1. InGaZnO4 (amorphous, low density, 5.24 g/cm³), In atom (bonded to 5 O; 2.68 Å from the defect) at interstitial H (charge +1; as a hydroxyl; nearest metals Zn at 2.4 Å, Zn at 2.4 Å, In at 2.7 Å, In at 2.7 Å and In at 2.7 Å): r2SCAN (remark: not checked against measurements; a learned potential made the glass; without the cell's charged background, about 0.2 eV higher per unit of positive charge; with the core hole its sign may differ) initial-state In 1s binding energy relative to the average for indium in the defect-free film -0.35 eV, initial-state ΔBE(In 1s) vs. the same atom without the defect -0.01 eV